C2H4N8O6 in P-1 | r²SCAN+rVV10 | electron density-of-states effective mass 13 mₑ | effective density of states in the conduction band at 300 K 1.2e+21 per cm³ | energy difference between the first and second conduction bands 0.04 eV | hole eff. mass 12 mₑ | m*_DOS,h 12 mₑ | hole effective density of states (Nv) at 300 K 1.1e+21 per cm³
Tl2UV2S6 in C2/m | HSE06 | calculated Eg (direct) 0.86 eV